We ran PET-OMat-S (machine-learned potential) on tetragonal Pb9SnBi2 (space group No. 123) and found that its bulk modulus is 42 GPa.
When orthorhombic Al2PoTe2 (space group No. 44) is calculated with PBEsol, the bulk modulus is 27 GPa.
When tetragonal Co5Al4 (space group No. 139) is calculated with PET-OMat-S (machine-learned potential), the bulk modulus is 145 GPa.
We ran SevenNet-0 (machine-learned potential) on Al3Ga2P2As3 (space group Cm) and found that its bulk modulus is 75 GPa.
When FeCoPtNi (space group P2/m) is calculated with EAM (force field), the bulk modulus is 187 GPa.
We ran PBEsol on cubic LaMn3O4 (space group No. 223) and found that its bulk modulus is 116 GPa.
We ran HISS on hexagonal Sc3SnN2 (space group No. 194) and found that its bulk modulus is 150 GPa.
We ran PET-MAD-S 1.6+D3(BJ) (machine-learned potential) on trigonal Fr2TiH6 (space group No. 164) and found that its bulk modulus is 17 GPa.
We ran PET-OMat-S (machine-learned potential) on Mg2Zn2S2TeSe (space group Pm) and found that its bulk modulus is 50 GPa.
When cubic MnCo7 (space group No. 229) is calculated with PET-OMat-S (machine-learned potential), the bulk modulus is 159 GPa.
When cubic Sr3MnO (space group No. 221) is calculated with r2SCAN, the bulk modulus is 36 GPa.
We ran PBEsol on hexagonal Mg3S2Te (space group No. 186) and found that its bulk modulus is 48 GPa.
When monoclinic wolframite-type CuWO4 is calculated with PBEsol (remark: not the ground state), the bulk modulus is 118 GPa. Experimentally, CuWO4 (P-1) has a bulk modulus of 139 GPa.
We ran BEEF-vdW on InAlPSb (space group P3m1) and found that its bulk modulus is 51 GPa.
When orthorhombic SrFeAl2 (space group No. 63) is calculated with MACE-MPA-0 (machine-learned potential) (remark: not the ground state), the bulk modulus is 50 GPa.
When tetragonal SrPd2ZnAl (space group No. 119) is calculated with PET-OMat-S (machine-learned potential), the bulk modulus is 68 GPa.